Simulation summary

crystal	space group	theory	result
Hf₂Pd₃CuAl₂	P3m1	r2SCAN	per-atom electron population of the occupied Al(3p) states 2.5; DOS-weighted average of E − EF over occupied Al 3p states -3.10 eV
Eu5Sn2As6	Pbam	r2SCAN+rVV10	per-atom electron population of the occupied Eu(5d) states 1.5; per-atom electron population of the occupied Eu(4f) states 6.9; DOS-weighted average of E − EF over occupied Eu 4f states -0.37 eV; per-atom electron population of the occupied Sn(5s) states 1.2; DOS-weighted average of E − EF over occupied Sn 5s states -8.74 eV; per-atom electron population of the occupied Sn(5p) states 2.2